Ni2AgPb in P4/mmm, no. 123 | RPA@r2SCAN (remark: doubtful: it includes the strain energy of another functional's geometry) | energy relative to the I4/mmm structure: 52.10 meV/atom
Sc6FeAg2 in Amm2, no. 38, +0.8% biaxial strain in the (010) plane | MACE-MPA-0 (machine-learned potential) (remark: doubtful) | energy relative to the unstrained cell: 0.401 meV/atom | mean in-plane stress, positive in tension: 0.371 GPa
Ba3Hf2S7 in I4/mmm, +3.6% shear strain between [110] and [001] | PBEsol | hole mass (harmonic mean over directions): 0.756 m_e | energy relative to the unstrained cell: 2.550 meV/atom | shear stress: 0.894 GPa
Ni8Zn in I4/mmm, no. 139, -1% uniaxial strain along [110] | HSE06 | net moment: 0.60 μB per atom